{"compound": "cubic perovskite LaMnO3", "system": "under 3 GPa pressure", "method": "GGA-PBE", "calculated electronic band gap [eV]": 0.00, "lab value": "LaMnO3 (perovskite, Pnma) at ambient pressure: band gap 1.1 eV"}